Computed values

When an In atom (bonded to 6 O; 3.85 Å from the defect) at an O vacancy with one H 2.6 Å away (charge -1; as H on metal; the missing O was bonded to 3 In and 1 Ga; the metals nearest to the vacant site are In at 1.7 Å, Ga at 2.2 Å, In at 2.2 Å, Ga at 2.5 Å and Ga at 3.5 Å) in amorphous In-Ga oxide (In:Ga = 2:1) is calculated with HSE06 on r2SCAN geometries (remark: such values missed their lab check, which had only other elements; a learned potential made the glass; metals trap two of the electrons, and in HSE06 such forms are almost never as stable as charge +1), the indium-115 quadrupolar coupling C_Q is 124 MHz.